First-principles data

Se in an interstitial position in LaBiO4 (#15) was studied in r2SCAN, against HSE06's band edges, where its donor energy level below the bottom of the conduction band equals 0.56 eV, its acceptor level position above Ev equals 2.41 eV and its distance of the deepest charge transition level from the closer band edge equals 1.01 eV.